DFT results

wurtzite AlN, Mg_Al-Si_Al associate by DFT-r2SCAN -> binding energy (positive if they attract) (Mg_Al(0) + Si_Al(+1) → Mg_Al–Si_Al(+1)) 0.23 eV, binding energy (positive if they attract) (Mg_Al(-1) + Si_Al(+1) → Mg_Al–Si_Al(0)) 0.66 eV
Te in P63mc by r²SCAN+rVV10 -> formation energy 0.08 eV per atom [experiment: Te (amorphous): formation enthalpy = 2.7 kcal/mol (298 K, relative to crystalline Te)]